Computed values

Task: estimate the r²SCAN result for an O atom (bonded to 2 In, 1 Ga and 1 Zn; 3.48 Å from the defect) at interstitial H (charge +1; as a hydroxyl; nearest metals In at 2.7 Å, Zn at 2.8 Å, In at 2.8 Å, In at 3.1 Å and In at 3.1 Å) in non-crystalline InGaZnO4 formed by cooling at 270 kelvin per picosecond (remark: not checked against measurements; a learned potential made the glass; includes a lasting rearrangement of the glass; without the cell's charged background, about 0.2 eV higher per unit of positive charge; with the core hole its sign may differ).
Answer: O 1s BE shift (initial state only) vs. mean O BE of the defect-free film 0.24 eV and initial-state ΔBE(O 1s) vs. the same atom without the defect -0.12 eV